Computed values

formula	system	method	DOS near E_F (about ±0.2 eV) [states/eV per atom]	spin polarisation near the Fermi level [%]	largest atomic spin magnetic moment [Bohr magnetons]
Fe2CoPt3	(010) film, about 11 Å thick ({110} on the underlying tetragonal axes)	mBEEF	0.652	-55.88	3.310